Formula, Space group, System, Theory, Remark, Highest phonon wavenumber at q = 0 (without LO–TO splitting) [cm^-1]
monoclinic Cd4PbS3Se2, "C2/m, monoclinic", -, PET-MAD-S 1.6 (machine-learned potential), without LO-TO splitting, 242
Ba2CrSbO6, C2/m, on the lattice of Sr2CrSbO6, PET-OMat-S (machine-learned potential), without LO-TO splitting, 784
orthorhombic Ga2CaS2Se2, "Cccm, orthorhombic", on the lattice of SrGa2S2Se2, r2SCAN, without LO-TO splitting, 370
ZnScAsSe, R3m, -, PBEsol, without LO-TO splitting, 274
cubic CuPdLaCa, "F-43m, cubic", -, r2SCAN, without LO-TO splitting, 180
monoclinic NiCoZr2, "P21/m, monoclinic", at 12 GPa, r2SCAN, without LO-TO splitting, 255
Mg2AsP7, P1, -, PBEsol, without LO-TO splitting, 470
trigonal Sc2CH2, "P-3m1, trigonal", -, r2SCAN+D3(BJ), without LO-TO splitting, 1197
L12 ZrAl3, Pm-3m, at 12 GPa, r2SCAN, without LO-TO splitting, 386
hexagonal Mg3N2, "P63/mmc, hexagonal", -2.25% biaxial strain in the (0001) plane, r2SCAN, without LO-TO splitting, 708
tetragonal Pb5SSe3Te, "I4mm, tetragonal", -, GFN1-xTB (tight binding), without LO-TO splitting, 260
monoclinic ZnCd3Se3Te, "Cm, monoclinic", -0.75% uniaxial strain along [100], MACE-MPA-0 (machine-learned potential), without LO-TO splitting, 177
hexagonal PbSc2, "P63/mmc, hexagonal", on the lattice of Sc2Sn, HSE06, without LO-TO splitting, 242
rhombohedral CuLaSe2, "R-3m, rhombohedral", -, LDA, without LO-TO splitting, 341
tetragonal MgZr2ScN, "P4/mmm, tetragonal", +0.8% biaxial strain in the (001) plane, PBEsol, without LO-TO splitting, 537
rhombohedral Ga2In3P4Sb, "R3m, rhombohedral", -, N12, without LO-TO splitting, 362
hexagonal close-packed Ni, -, -, vdW-DF-C09, without LO-TO splitting, 322
tetragonal Pt2RhSc, "P4/mmm, tetragonal", "+2% uniaxial strain along [100], other dimensions held", PBEsol, without LO-TO splitting, 237
tetragonal SnAlLiS4, "I-4, tetragonal", -, PBEsol, without LO-TO splitting, 444
monoclinic NbOCl2Br, "C2/m, monoclinic", at 4 GPa, rVV10, without LO-TO splitting, 407
Ti2MoC, C2/m, -, PBEsol, without LO-TO splitting, 662
rhombohedral La2Ge2Se, "R-3m, rhombohedral", -, r2SCAN, without LO-TO splitting, 167
monoclinic Cd3TeS2, "C2, monoclinic", -, PET-OMat-S (machine-learned potential), without LO-TO splitting, 280
tetragonal AlIn4CuTe8, "P-42m, tetragonal", -, HSE06, without LO-TO splitting, 318